Simulation summary

Q: What does PET-MAD-S 1.6 (machine-learned potential) give for GaN (external pressure of 4 GPa)?
A: The average lattice thermal conductivity at 300 K is 240.9 W/(m·K), the phonon thermal conductivity perpendicular to the c-axis at 300 K is 237.9 W/(m·K), the phonon thermal conductivity along the c-axis at 300 K is 247.0 W/(m·K) and the directionally averaged lattice thermal conductivity at 300 K without isotope scattering is 326.3 W/(m·K).
Experimentally, GaN (P63mc) has a thermal conductivity of 2 W/(cm K) (single crystal, 1e+18 carriers per cm³, in the basal plane, 298 K, n-type, laser flash). Experimentally, GaN (wurtzite, P63mc) at ambient pressure has a thermal conductivity of 2.3 W/(cm K), or 230 W/(m K) (298 K) and a thermal conductivity of 225 W/(m K) (along c, low defect density, natural isotopes).

Q: What does PBEsol on HSE06 bands + SOC give for B1 SrS ((001) biaxial strain, ε = -0.75%)?
A: The directionally averaged electron mobility at 300 K is 58.84 cm² V⁻¹ s⁻¹, the average in-plane electron mobility at 300 K (strain plane) is 58.23 cm² V⁻¹ s⁻¹ and the electron mobility perpendicular to the strained plane at 300 K is 60.06 cm² V⁻¹ s⁻¹.

Task: estimate the r2SCAN result for α-Pt2Si ([100]–[001] shear strain: +1.12%).
Answer: DOS within ~0.2 eV of E_F 0.236 states/eV per atom, mean Fermi speed 11.16 10⁵ m/s, intraband plasma frequency ω_p (isotropic average) 7.411 eV, directionally averaged resistivity–mean free path product 10.82 10⁻¹⁶ Ω m², ΔE vs. the undeformed cell 0.415 meV atom⁻¹ and σ_shear 0.747 GPa

Q: What does SevenNet-l3i5 (machine-learned potential) give for Ca3BN3 (P4/mmm) (-3.6% biaxial strain in the (001) plane) (remark: without LO-TO splitting)?
A: The highest optical phonon frequency at Γ is 1737 cm⁻¹.